First-principles data

trigonal CFe6Sn2 (space group P-3m1)
functional: DFT-r2SCAN
formation energy: 0.15 eV per atom

orthorhombic KLiO2 (space group Cmme)
functional: r²SCANh
formation energy: -1.33 eV per atom

trigonal In2O6Ru (space group P321)
functional: DFT-r2SCAN
formation energy: -1.38 eV per atom

LiCrHB2O6 (space group C2/c)
functional: r²SCAN+U
formation energy: -2.17 eV per atom

PdIn2GeTe5 (space group P63/mmc)
functional: r²SCAN+rVV10
formation energy: -0.09 eV per atom

CaLa2IrO6 (space group C2/m)
functional: DFT-r2SCAN
formation energy: -2.75 eV per atom

MgNiAs (space group Pnma)
functional: DFT-r2SCAN
formation energy: -0.50 eV per atom

orthorhombic Ca2N3P (space group Cmce)
functional: DFT-r2SCAN
formation energy: -1.33 eV per atom